Simulation summary

formula, case, theory, remark, thermochemical threshold energy at 0 K [eV]
the gas-phase dissociative electron attachment e⁻ + HfMeCl2 → HfMeCl + Cl⁻, -, CCSD(T)//ωB97X-D3(BJ), not checked against measurements; spin-contaminated, 1.68
dissociative ionization of gaseous B(NH2)2 to B(NH2)⁺ + NH2 + 2e⁻ by electron impact, -, r2SCAN-D4//ωB97X-D3(BJ), not checked against measurements, 12.79
the gas-phase dissociative ionization e⁻ + NbI → Nb⁺ + I + 2 e⁻, -, CCSD(T)//ωB97X-D3(BJ), "not checked against measurements; includes a large, rough spin-orbit shift; an atom's spin-orbit lowering may be too small", 9.92
"dissociative attachment of a free electron to MoF3Cl3 (gas phase, products MoF2Cl3⁻ and F)", -, r2SCAN-D4//ωB97X-D3(BJ), not checked against measurements, -0.14
gas-phase ion-pair formation e⁻ + Ni(MeCp)H → NiH⁺ + MeCp⁻ + e⁻, -, PBE0-D3(BJ)//ωB97X-D3(BJ), not checked against measurements, 9.69
gas-phase DEA reaction OsOCl3 + e⁻ → OsCl3 + O⁻, -, PBE0-D3(BJ)//ωB97X-D3(BJ), not checked against measurements, 3.68
gas-phase ion-pair formation e⁻ + Mo(NtBu)(NH2)2 → Mo(NH2)2⁻ + NtBu⁺ (rearranged) + e⁻, -, PBE0-D3(BJ)//ωB97X-D3(BJ), not checked against measurements; the double hybrid and the other functionals disagree; a ground state's spin is unsure, 9.82
gas-phase dissociative ionization e⁻ + Al(iPr)Cl → AlCl⁺ + iPr + 2 e⁻, -, PBE0-D3(BJ)//ωB97X-D3(BJ), not checked against measurements, 10.25
the gas-phase dissociative ionization e⁻ + NCl3 → NCl2⁺ + Cl + 2 e⁻, -, CCSD(T)//ωB97X-D3(BJ), not checked against measurements, 11.45
gas-phase dissociative ionization e⁻ + Sn(O)Me → SnO⁺ + CH3 + 2 e⁻, -, r2SCAN-D4//ωB97X-D3(BJ), not checked against measurements, 10.21
dissociative ionization of gaseous Rh(CO)(NO) to Rh(NO)⁺ + CO + 2e⁻ by electron impact, -, r2SCAN-D4//ωB97X-D3(BJ), not checked against measurements, 10.42
gas-phase dissociative ionization e⁻ + Mo(OMe) → Mo + OCH3⁺ (rearranged) + 2 e⁻, -, r2SCAN-D4//ωB97X-D3(BJ), not checked against measurements, 10.36
gas-phase dissociative ionization e⁻ + Co(allyl)(CO)2 → Co(CO)2 + allyl⁺ + 2 e⁻, -, PBE0-D3(BJ)//ωB97X-D3(BJ), not checked against measurements, 10.62
C6H6⁺ + W(C6H6) + 2e⁻ fragmentation channel of gas-phase W(C6H6)2 under electron impact, -, ωB97M-V//ωB97X-D3(BJ), not checked against measurements; a ground state's spin is unsure, 13.18
gas-phase dissociative ionization e⁻ + MoCp2Me → MoCpMe⁺ + Cp + 2 e⁻, -, B2GP-PLYP-D3(BJ)//ωB97X-D3(BJ), not checked against measurements, 10.62
gas-phase ion-pair formation e⁻ + TeCl(NHMe) → TeCl⁻ + NHMe⁺ (rearranged) + e⁻, -, ωB97M-V//ωB97X-D3(BJ), not checked against measurements, 5.78
the gas-phase dissociative ionization e⁻ + Ni(OH)(acac) → Ni(acac)⁺ + OH + 2 e⁻, acac: acetylacetonato, PBE0-D3(BJ)//ωB97X-D3(BJ), not checked against measurements, 10.65
ionizing collision of an electron with a free MoCl5(SH) molecule producing MoCl4(SH) + Cl⁺ + 2e, -, r2SCAN-D4//ωB97X-D3(BJ), not checked against measurements, 14.37
dissociative ionization of gaseous C2HF5 to CF3⁺ + CHF2 + 2e⁻ by electron impact, parent molecule: pentafluoroethane, PBE0-D3(BJ)//ωB97X-D3(BJ), -, 12.93
gas-phase dissociative ionization e⁻ + HfCpH → HfCp⁺ + H + 2 e⁻, -, B2GP-PLYP-D3(BJ)//ωB97X-D3(BJ), not checked against measurements; a ground state's spin is unsure; a structure keeps a stray imaginary mode, 8.96
the gas-phase ion-pair formation e⁻ + TiF4(OMe2) → TiF3(OMe2)⁺ + F⁻ + e⁻, -, r2SCAN-D4//ωB97X-D3(BJ), not checked against measurements, 9.13
gas-phase dissociative ionization e⁻ + Rh(Me-amd)(C2H4)2 → Rh(Me-amd)(C2H4)⁺ + C2H4 + 2 e⁻, "Me-amd: N,N'-dimethylacetamidinato", B2GP-PLYP-D3(BJ)//ωB97X-D3(BJ), not checked against measurements, 8.31
the gas-phase dissociative electron attachment e⁻ + SiH3(NC4H8) → SiH2(NC4H8)⁻ + H, ligand: pyrrolidino, B2GP-PLYP-D3(BJ)//ωB97X-D3(BJ), not checked against measurements, 2.67
dissociative ionization of gaseous SiF3(O2CH) to SiF3⁺ + O2CH + 2e⁻ by electron impact, -, r2SCAN-D4//ωB97X-D3(BJ), not checked against measurements, 14.23
the gas-phase dissociative ionization e⁻ + Hf(O)H → HfO⁺ + H + 2 e⁻, -, r2SCAN-D4//ωB97X-D3(BJ), not checked against measurements, 10.26
the gas-phase dissociative ionization e⁻ + GaCl(NH3) → GaCl + NH3⁺ + 2 e⁻, -, PBE0-D3(BJ)//ωB97X-D3(BJ), not checked against measurements, 10.43
gas-phase dissociative electron attachment e⁻ + Al(vinyl) → Al + C2H3⁻, -, CCSD(T)//ωB97X-D3(BJ), not checked against measurements, 2.75
the gas-phase dissociative electron attachment e⁻ + GaH(OH)2 → Ga(OH)2 + H⁻, -, r2SCAN-D4//ωB97X-D3(BJ), not checked against measurements, 2.56
dissociative ionization of gas-phase MnH(CO) by electron impact to give Mn(CO)⁺ + H + 2e⁻, -, r2SCAN-D4//ωB97X-D3(BJ), not checked against measurements, 9.56
dissociative ionization of gas-phase AsHF by electron impact to give AsF⁺ + H + 2e⁻, -, CCSD(T)//ωB97X-D3(BJ), not checked against measurements, 12.09
"gas-phase dissociative electron attachment e⁻ + Rh(C4H6) → Rh⁻ + 1,3-C4H6", ligand: butadiene, r2SCAN-D4//ωB97X-D3(BJ), not checked against measurements; an atom's spin-orbit lowering may be too small, 1.23
gas-phase ion-pair formation e⁻ + InCl2(dmae) → InCl(dmae)⁺ + Cl⁻ + e⁻, dmae: 2-dimethylaminoethoxo, PBE0-D3(BJ)//ωB97X-D3(BJ), not checked against measurements, 6.97